Simulation summary

When Cu3In (No. 194) is calculated with PET-OMat-S (machine-learned potential), the ΔE_f is 0.0 eV/atom. We ran DFT (LDA) on CaZrO3 (R-3) and found that its theoretical band gap E_g is 4.8 eV. When ordered Sn0.5Ge0.5Se2 (No. 112) is calculated with PET-MAD-S 1.6 (machine-learned potential), the elastic stiffness constant C44 is 20.66 GPa, the Poisson's ratio (Voigt–Reuss–Hill average) is 0.293, the longitudinal sound velocity v_l (polycrystalline) is 2.868 km/s, the polycrystalline transverse sound velocity is 1.551 km/s and the Debye temperature Θ_D from the average sound velocity is 167.2 K. We ran DFT (PBEsol) on CrIr5 (No. 65) and found that its ΔE_f is -0.1 eV/atom. We ran hybrid DFT (HSE06) on Hg4ZnS5 (R3m) and found that its theoretical minimum direct band gap is 0.694 eV. When Br4GeNa2 (No. 65) is calculated with MACE-MPA-0 (machine-learned potential), the lowest Γ-point phonon frequency excluding acoustic modes (imaginary reported as negative) is -56.14 1/cm. We ran DSH on CaBeAsH (P3m1) (on the lattice of SrBeAsH) and found that its theoretical band gap E_g is 2.3 eV. We ran DFT (PBEsol) on CaYCuGa (F-43m) (remark: without LO-TO splitting) and found that its highest Γ-point phonon frequency is 206 1/cm. When α-Cl9Cs3Sb2 (No. 164) is calculated with DFT (r2SCAN), the lowest Γ-point phonon frequency excluding acoustic modes (imaginary reported as negative) is 30.54 1/cm. We ran MACE-MPA-0 (machine-learned potential) on AsK3O9Ta2 (No. 164) and found that its incompressibility is 166 GPa. When GaNi2Pd (No. 123) (+1.6% biaxial strain in the (110) plane, other dimensions held) is calculated with PBEsol+DMFT, the maximum long-time d-shell magnetic moment in the paramagnetic phase is 0.295 μ_B, the instantaneous d-shell moment (maximum over sites) is 1.025 μ_B and the ratio of the quasiparticle effective mass to the band mass is 2.097. We ran WC on Al2NbPt (No. 123) (+1.5% uniaxial strain along [001]) and found that its volume is 15 Å^3/atom. When Ag4Br5Na (No. 139) is calculated with GFN1-xTB (tight binding), the volume is 25 Å^3/atom. When Al2CuZr (No. 123) is calculated with DFT (PBEsol) (remark: without LO-TO splitting), the highest Γ-point phonon frequency is 353 1/cm. When Al2GaN2P (No. 8) is calculated with DFT (PBEsol), the volume is 13 Å^3/atom. We ran SOGGA on AgAuPt2 (No. 10) (-1% biaxial strain in the (001) plane) and found that its theoretical band gap E_g is 0.0 eV.